First-principles data

With r2SCAN on r2SCAN+rVV10 geometries, we obtain for a free-standing (011) film of 8 cation layers cut from polar orthorhombic (Pca21) ZrO2 (polar axis c, with 4 H2O taken up on each face and 1 × (H⁺ taken off on the positive face and H⁺ added on the negative face) per 38 Å² cell) (remark: not checked against measurements; some molecules are loosely bound and turn easily; sensitive to the arrangement of H) a vacuum-level shift on going from the negatively to the positively polarised face of 1.32 eV.
Calculations on a substrate-free Hf0.5Zr0.5O2 film with a thickness of 4 cation layers, cut parallel to the (101) plane of the polar Pca21 crystal (polarization along c, alternating Hf and Zr planes, 1×2 supercell, 1 O²⁻ moved from the negative to the positive surface per 74 Å² cell) with r2SCAN on r2SCAN+rVV10 geometries (remark: not checked against measurements; it may have no barrier to the lower form; only metastable) yield a vacuum-level shift on going from the negatively to the positively polarised face of 0.02 eV.